compound; symmetry; case; theory; result
silicon ditelluride (SiTe2); I-42d, No. 122; under uniaxial strain of +0.8% in the [001] direction; HSE06; calculated smallest direct gap 2.232 eV
Ta2W2O11; R-3m; -; LDA; calculated smallest direct gap 2.793 eV
ordered AlP0.25Sb0.75; P-4m2, No. 115; -; HSE06; calculated smallest direct gap 1.470 eV
CdBe4Te5; I-4m2; -; HSE06; calculated smallest direct gap 2.522 eV
ReO3-type calcium zirconium hexafluoride; -; -; HSE06; calculated smallest direct gap 9.271 eV
In2Al5As4Sb3; R3m, No. 160; -; HSE06; "calculated smallest direct gap 0.433 eV; hole mass (harmonic mean over directions) 0.218 m_e"
ScAgTe2; P-42_1m, No. 113; -; DD-r2SCANH; calculated smallest direct gap 0.938 eV
LuScGe2O7; C2, No. 5; -; HSE06; calculated smallest direct gap 5.970 eV
MgCd2HgSe4; P3m1, No. 156; -; HSE06; calculated smallest direct gap 1.183 eV
LuBiO4; C2/c; -; HSE06; calculated smallest direct gap 2.109 eV
NaZnIrH6; F-43m, No. 216; -; HSE06; calculated smallest direct gap 4.546 eV
YScInN3; P3m1, No. 156; -; SG4; calculated smallest direct gap 1.964 eV